{"compound": "cubic BaZrO3", "space_group": "Pm-3m", "system": "As substituting for O, 8.33% As", "method": "BLYP", "net magnetic moment of the simulation cell (spin only) [μB]": 1, "maximum site-projected spin moment [μB]": 0.329}
{"compound": "δ-GaSe", "space_group": "P6₃mc, no. 186", "system": "Fe substitutional on Ga (site 1 of 4), 12.5% Fe doping", "method": "LDA+U", "remark": "doubtful: the moment doesn't fit the electron count, so bands are partly filled on this k-mesh", "net magnetic moment of the simulation cell (spin only) [μB]": 3.579, "maximum site-projected spin moment [μB]": 3.223}
{"compound": "rhombohedral Ca₃O₅Si", "space_group": "R3m, no. 160", "system": "N substitutional on O (site 1 of 9), 1 of 15 replaced", "method": "PBE+D3(BJ)", "net magnetic moment of the simulation cell (spin only) [μB]": 1, "maximum site-projected spin moment [μB]": 0.583}
{"compound": "CO₆Si₂", "space_group": "C2, no. 5", "system": "B substitutional on C, 25% B doping", "method": "LAK", "net magnetic moment of the simulation cell (spin only) [μB]": 1, "maximum site-projected spin moment [μB]": 0.218}
{"compound": "CGe", "space_group": "P3m1, no. 156", "system": "neutral vacancy on the Ge sublattice (site 3 of 5), simulation box of 30 atoms", "method": "r2SCAN", "remark": "doubtful: the moment doesn't fit the electron count, so bands are partly filled on this k-mesh", "net magnetic moment of the simulation cell (spin only) [μB]": 3.521, "maximum site-projected spin moment [μB]": 0.519}
{"compound": "Cu₂O₅S₂Sc₂Sr₃", "space_group": "I4/mmm, no. 139", "system": "neutral vacancy on the Sr sublattice (12-fold site), simulation box of 28 atoms", "method": "PBEsol", "remark": "doubtful", "net magnetic moment of the simulation cell (spin only) [μB]": 0.349, "maximum site-projected spin moment [μB]": 0.036}
{"compound": "matlockite-type BiBrO", "system": "neutral vacancy on the Br sublattice, simulation box of 24 atoms", "method": "rSCAN", "remark": "doubtful: the moment doesn't fit the electron count, so bands are partly filled on this k-mesh", "net magnetic moment of the simulation cell (spin only) [μB]": 0.773, "maximum site-projected spin moment [μB]": 0.066}
{"compound": "ilmenite NaNbO₃", "system": "neutral vacancy on the Na sublattice, simulation box of 40 atoms", "method": "AM05", "net magnetic moment of the simulation cell (spin only) [μB]": 1, "maximum site-projected spin moment [μB]": 0.102}
{"compound": "HfTi3O8", "space_group": "C222", "system": "Cl substituting for O (site 2 of 3), 1 in 24", "method": "PBEsol", "remark": "doubtful", "net magnetic moment of the simulation cell (spin only) [μB]": 0.333, "maximum site-projected spin moment [μB]": 0.056}
{"compound": "Al₂BiLaO₆", "space_group": "R32, no. 155", "system": "Mg substitutional on Bi, 1 of 4 replaced", "method": "PBEsol", "remark": "doubtful", "net magnetic moment of the simulation cell (spin only) [μB]": 0.485, "maximum site-projected spin moment [μB]": 0.030}
{"compound": "AlCdInO₄", "space_group": "R3m, no. 160", "system": "neutral vacancy on the Cd sublattice, simulation box of 28 atoms", "method": "WC", "net magnetic moment of the simulation cell (spin only) [μB]": 2, "maximum site-projected spin moment [μB]": 0.355}
{"compound": "Cs₂O", "space_group": "R-3m, no. 166", "system": "neutral vacancy on the Cs sublattice, simulation box of 36 atoms", "method": "PBE", "net magnetic moment of the simulation cell (spin only) [μB]": 1.003, "maximum site-projected spin moment [μB]": 0.140}
{"compound": "CdSe₂Zn", "space_group": "R3m, no. 160", "system": "neutral vacancy on the Zn sublattice, simulation box of 28 atoms", "method": "vdW-DF-C09", "remark": "doubtful", "net magnetic moment of the simulation cell (spin only) [μB]": 0.282, "maximum site-projected spin moment [μB]": 0.051}
{"compound": "Ga₃InSe₂Te₂", "space_group": "P3m1, no. 156", "system": "Pb substitutional on Ga (next to 1 Ga and 3 Te), 1 of 12 replaced", "method": "LDA", "remark": "doubtful: the moment doesn't fit the electron count, so bands are partly filled on this k-mesh", "net magnetic moment of the simulation cell (spin only) [μB]": 0.520, "maximum site-projected spin moment [μB]": 0.083}
{"compound": "CaF₄Sr", "space_group": "R-3m, no. 166", "system": "Lu substitutional on Ca, 1 of 4 replaced", "method": "PW91", "remark": "doubtful", "net magnetic moment of the simulation cell (spin only) [μB]": 0.095, "maximum site-projected spin moment [μB]": 0.005}
{"compound": "AgCl₃Li₂", "space_group": "Immm, no. 71", "system": "neutral F at an interstitial site, simulation box of 30 atoms", "method": "PBE", "remark": "doubtful", "net magnetic moment of the simulation cell (spin only) [μB]": 1, "maximum site-projected spin moment [μB]": 0.130}